Simulation summary

| compound | space group | functional | result |
|---|---|---|---|
| Cr(SO4)(OH) | Cc | GGA-PBE | E_f -1.45 eV/atom |
| Gd2AsTe | I41/amd | r²SCAN | total magnetic moment per atom 0.00 Bohr magnetons per atom |
| double perovskite Cs2AgInF6 | - | PBE0 | total magnetic moment per atom 0.00 Bohr magnetons per atom |
| nickel manganese iodide (NiMnI2) | R3m | HSE | calculated minimum direct band gap 1.29 eV |
| lanthanum palladium selenide (La2PdSe4) | Pna2_1 | r2SCAN+rVV10 | total magnetic moment per atom 0.00 Bohr magnetons per atom |
| silver zirconium selenide (AgZr2Se4) | P-3m1 | r2SCAN+D4 | total magnetic moment per atom 0.00 Bohr magnetons per atom |
| sodium iron fluoride (NaFeF3) | Cmcm | HSE | band gap narrowing due to parallel spin alignment (HSE06) 0.25 eV; HSE06 band gap in the ferromagnetic state 3.52 eV |
| radium manganese sulfide (Ra3MnS5) | P6_3/m | r2SCAN+rVV10 | volume per atom 26.9 Å³/atom |
| zirconium rhenium phosphide (ZrReP) | Pnma | GGA-PBE | modulus of rigidity (G) 105 GPa; Young's modulus of elasticity 271 GPa |
| Cs3SbBr6 | R-3 | HSE | calculated minimum direct band gap 3.78 eV |
| NiBO3 | R-3 | r²SCAN | crystal density 4.74 g cm⁻³; E_coh 5.65 eV/atom |
| ordered Zr1.5Ti0.5Ni | Fmm2 | r²SCAN | crystal density 6.96 g cm⁻³; decomposition energy (negative if stable) 33 meV atom⁻¹; E_coh 5.45 eV/atom; DOS at the Fermi level 0.89 per eV per atom |